[PW6B95-D3(BJ)//ωB97X-D3(BJ)] reactant-side complex (gas-phase protolysis, BCl3 + CH3CH(CH3)OH → BCl2OCH(CH3)2 + HCl), singlet (remark: not checked against measurements): enthalpy minus the summed enthalpies of the isolated reactants, all at 298 K = -52.5 kJ/mol
[PBE0-D3(BJ)//ωB97X-D3(BJ)] the product complex of the gas-phase ligand exchange SiH2I2 + Al(C2H5)3 → SiHI2CH2CH3 + AlH(C2H5)2, singlet (remark: not checked against measurements): enthalpy minus the summed enthalpies of the isolated reactants, all at 298 K = -68.9 kJ/mol
[PW6B95-D3(BJ)//ωB97X-D3(BJ)] product complex of the gas-phase protolysis Al(CH3CH(CH3)O)(CH3)2 + HCOOH → Al(HCOO)(CH3)2 + CH3CH(CH3)OH, singlet (remark: not checked against measurements): enthalpy minus the summed enthalpies of the isolated reactants, all at 298 K = -152.0 kJ/mol
[PBE0-D3(BJ)//ωB97X-D3(BJ)] pre-reactive complex in the gas-phase insertion reaction of AlF3 with SiCl2 to give Al(SiCl2F)F2, singlet (remark: not checked against measurements): enthalpy minus the summed enthalpies of the isolated reactants, all at 298 K = -118.0 kJ/mol
[ωB97M-V//ωB97X-D3(BJ)] product complex of the gas-phase silylation Pt(CH3)3Cp + SiH4 → Pt(SiH3)(CH3)3 + CpH, singlet (remark: not checked against measurements): enthalpy minus the summed enthalpies of the isolated reactants, all at 298 K = -16.6 kJ/mol
[r2SCAN-D4//ωB97X-D3(BJ)] reactant complex (RC) for the ligand-exchange reaction WF6 + AlH(CH3)2 → WHF5 + Al(CH3)2F in the gas phase, singlet (remark: not checked against measurements): enthalpy minus the summed enthalpies of the isolated reactants, all at 298 K = -18.7 kJ/mol
[r2SCAN-D4//ωB97X-D3(BJ)] product complex of the gas-phase reaction RuCp2 + SiH(OSiH3)3 → RuHCp + Si(OSiH3)3(cyclo[CHCHCHCHCH]), singlet; second reactant: a molecular model of a hydride; surface modeled: silica (remark: not checked against measurements): enthalpy minus the summed enthalpies of the isolated reactants, all at 298 K = 42.4 kJ/mol
[r2SCAN-D4//ωB97X-D3(BJ)] gas-phase ligand-exchange intermediate (reactants ZrF4 + AlCl3, products ZrClF3 + AlCl2F), singlet, with both the old and the new bonds (remark: not checked against measurements): enthalpy minus the summed enthalpies of the isolated reactants, all at 298 K = -130.3 kJ/mol
[r2SCAN-D4//ωB97X-D3(BJ)] NbF5·HN(CH3)2 adduct preceding gas-phase protolysis to Nb(N(CH3)2)F4 and HF, singlet (remark: not checked against measurements): enthalpy minus the summed enthalpies of the isolated reactants, all at 298 K = -131.5 kJ/mol
[PW6B95-D3(BJ)//ωB97X-D3(BJ)] reactant complex of the gas-phase reaction Hf(CH3O)3Cp + SiH3OH → Hf(OSiH3)(CH3O)2Cp + CH3OH, singlet; second reactant: a molecular model of a lone silanol, in its smallest model; surface modeled: silica (remark: not checked against measurements): enthalpy minus the summed enthalpies of the isolated reactants, all at 298 K = -48.4 kJ/mol
[r2SCAN-D4//ωB97X-D3(BJ)] an intermediate of the gas-phase ligand exchange ScCp2Cl + BH3 → ScHCp2 + BH2Cl, singlet, with both the old and the new bonds (remark: not checked against measurements): enthalpy minus the summed enthalpies of the isolated reactants, all at 298 K = -117.1 kJ/mol
[ωB97M-V//ωB97X-D3(BJ)] exit-channel complex of the gas-phase Al(C2H5)3 + Si2H6 → Al(C2H5)2(SiH3) + SiH3CH2CH3 silylation, singlet (remark: not checked against measurements): enthalpy minus the summed enthalpies of the isolated reactants, all at 298 K = -37.5 kJ/mol
[ωB97M-V//ωB97X-D3(BJ)] product complex of the gas-phase protolysis Rh(CH2CHCH2)3 + (CH3)3CNH2 → Rh((CH3)3CNH)(CH2CHCH2)2 + CH3CHCH2, singlet (remark: not checked against measurements): enthalpy minus the summed enthalpies of the isolated reactants, all at 298 K = 51.7 kJ/mol
[r2SCAN-D4//ωB97X-D3(BJ)] product adduct in the gas-phase ligand-exchange reaction of SiCl4 with AlI3 to give SiCl3I and AlClI2, singlet (remark: not checked against measurements): enthalpy minus the summed enthalpies of the isolated reactants, all at 298 K = -15.5 kJ/mol
[PBE0-D3(BJ)//ωB97X-D3(BJ)] gas-phase ligand-exchange intermediate (reactants In(CH3)3 + AlI3, products In(CH3)2I + Al(CH3)I2), singlet, with both the old and the new bonds, off the path (remark: not checked against measurements): enthalpy minus the summed enthalpies of the isolated reactants, all at 298 K = -125.4 kJ/mol
[ωB97M-V//ωB97X-D3(BJ)] reactant complex of the gas-phase oxidative addition Ir(MeCp) + CH3CH2I → Ir(C2H5)(MeCp)I, triplet (remark: not checked against measurements; strong spin-orbit coupling is left out): enthalpy minus the summed enthalpies of the isolated reactants, all at 298 K = -141.0 kJ/mol
[PBE0-D3(BJ)//ωB97X-D3(BJ)] an intermediate of the gas-phase ligand exchange RhCl3 + AlI3 → RhCl2I + AlClI2, singlet, with both the old and the new bonds (remark: not checked against measurements; a ground state's spin is unsure): enthalpy minus the summed enthalpies of the isolated reactants, all at 298 K = -229.5 kJ/mol
[ωB97M-V//ωB97X-D3(BJ)] reactant complex of the gas-phase reaction Hf(N(CH3)2)4 + cyclo[NHSiH2NHSiH2] → Hf(cyclo[NSiH2NHSiH2])(N(CH3)2)3 + HN(CH3)2, singlet; second reactant: a molecular model of a silazane ring of two Si; surface modeled: silicon nitride (remark: not checked against measurements; a structure keeps a stray imaginary mode): enthalpy minus the summed enthalpies of the isolated reactants, all at 298 K = -80.3 kJ/mol
[r2SCAN-D4//ωB97X-D3(BJ)] reactant complex of the gas-phase reaction Ru(chd)(CO)2 + cyclo[NHSiH2NHSiH2] → RuH(cyclo[NSiH2NHSiH2])(chd)(CO)2, singlet; second reactant: a molecular model of a silazane ring of two Si; surface modeled: silicon nitride; chd: 1,3-cyclohexadiene (remark: not checked against measurements; a structure keeps a stray imaginary mode): enthalpy minus the summed enthalpies of the isolated reactants, all at 298 K = -122.2 kJ/mol
[PW6B95-D3(BJ)//ωB97X-D3(BJ)] reactant complex of the gas-phase abstraction Ru(cymene)(chd) + H → Ru(cyclo[CH2CHCHCHCHCH])(cymene) + H2, doublet; chd: 1,3-cyclohexadiene, cymene: p-cymene (remark: not checked against measurements): enthalpy minus the summed enthalpies of the isolated reactants, all at 298 K = -77.8 kJ/mol
[r2SCAN-D4//ωB97X-D3(BJ)] the reactant complex of the gas-phase reaction SiCl3(CH2CH2CH3) + HOSiH2OSiH2OH → SiCl2(CH2CH2CH3)(OSiH2OSiH2OH) + HCl, singlet; second reactant: a molecular model of a pair of neighbouring silanols; surface modeled: silica (remark: not checked against measurements): enthalpy minus the summed enthalpies of the isolated reactants, all at 298 K = -24.6 kJ/mol
[PBE0-D3(BJ)//ωB97X-D3(BJ)] reactant-side complex (gas-phase protolysis, MoOCl3 + CH3OH → MoO(CH3O)Cl2 + HCl), doublet (remark: not checked against measurements): enthalpy minus the summed enthalpies of the isolated reactants, all at 298 K = -94.8 kJ/mol
[r2SCAN-D4//ωB97X-D3(BJ)] pre-reaction complex of the gas-phase reaction Si(CH3)3(OCH3) + Si(NH2)(OSiH3)3 → Si(CH3)3(NHSi(OSiH3)3) + CH3OH, singlet; second reactant: a molecular model of an amino group on oxide; surface modeled: silicon oxynitride (remark: not checked against measurements): enthalpy minus the summed enthalpies of the isolated reactants, all at 298 K = -29.3 kJ/mol
[PW6B95-D3(BJ)//ωB97X-D3(BJ)] reactant complex of the gas-phase abstraction Ru(EtCp)2 + CH3 → Ru(cyclo[C(CH2CH2)CHCHCHCH])(EtCp) + CH4, doublet (remark: not checked against measurements): enthalpy minus the summed enthalpies of the isolated reactants, all at 298 K = -7.3 kJ/mol